First-principles data

At the ωB97X-D3(BJ) level, the reaction of ZrCl4 with HBr to form ZrBrCl3 and HCl in the gas phase shows a Zr-Br distance (new bond in the first product) of 2.46 Å, a Zr-Br Mayer bond order (new bond in the first product) of 1.12, a Hirshfeld charge on the Zr in the first product of 0.60 e, a H-Cl distance (new bond in the second product) of 1.28 Å and a H-Cl Mayer bond order (new bond in the second product) of 0.99.